Calculations on Cs6OPo2 (P-3m1) with r2SCAN+D3(BJ)-ATM yield a lowest ω<sub>opt</sub>(Γ) (< 0 if imaginary) of 26.29 1/cm, a mean electronic dielectric constant ε<sub>∞</sub> of 4.343 and a long-wavelength index of refraction (isotropic average) of 2.084. Calculations on TiIrRhPt (No. 47) (uniaxial [100] strain of +3%) with PET-OMAD-S (machine-learned potential) yield a lowest ω<sub>opt</sub>(Γ) (< 0 if imaginary) of 129.7 1/cm. With DFT-PBEsol, we obtain for Ta5Mo3 (Im-3m) a lowest ω<sub>opt</sub>(Γ) (< 0 if imaginary) of 129.3 1/cm, an e-ph coupling constant of 0.618 and a 300 K electron mean free path of 6.475 nm. With MACE-MPA-0 (machine-learned potential), we obtain for Co2Zn2Ge (P-3m1) a lowest ω<sub>opt</sub>(Γ) (< 0 if imaginary) of 114.3 1/cm. With PET-OMat-S (machine-learned potential), we obtain for Ba<sub>2</sub>SnTe<sub>3</sub> (No. 164) a lowest ω<sub>opt</sub>(Γ) (< 0 if imaginary) of 32.30 1/cm. Calculations on ordered In<sub>0.25</sub>Al<sub>0.75</sub>P<sub>0.75</sub>Sb<sub>0.25</sub> (No. 156) with SevenNet-0 (machine-learned potential) yield a lowest ω<sub>opt</sub>(Γ) (< 0 if imaginary) of 47.86 1/cm. With DFT-HSE06, we obtain for ordered BaSe<sub>0.8</sub>Te<sub>0.2</sub> (No. 71) a lowest ω<sub>opt</sub>(Γ) (< 0 if imaginary) of 46.68 1/cm. Calculations on NiCuZnAl (No. 216) with DFT-PBEsol yield a lowest ω<sub>opt</sub>(Γ) (< 0 if imaginary) of 155.9 1/cm. Calculations on BaNi<sub>2</sub>Pb<sub>2</sub>O<sub>7</sub> (No. 139) with DFT-r2SCAN (remark: not the ground state) yield a lowest ω<sub>opt</sub>(Γ) (< 0 if imaginary) of 66.95 1/cm. With PET-OMat-S (machine-learned potential), we obtain for AgCr4NiS8 (F-43m) a lowest ω<sub>opt</sub>(Γ) (< 0 if imaginary) of 94.07 1/cm. With DFT-HSE06, we obtain for BaCaZn2Pb2 (P-3m1) a lowest ω<sub>opt</sub>(Γ) (< 0 if imaginary) of 33.77 1/cm. With DFT-r2SCAN, we obtain for YGaAl<sub>2</sub>N<sub>4</sub> (No. 25) (uniaxial [010] strain of +3.6%) a lowest ω<sub>opt</sub>(Γ) (< 0 if imaginary) of 139.1 1/cm, a mean electronic dielectric constant ε<sub>∞</sub> of 5.457 and a long-wavelength index of refraction (isotropic average) of 2.336.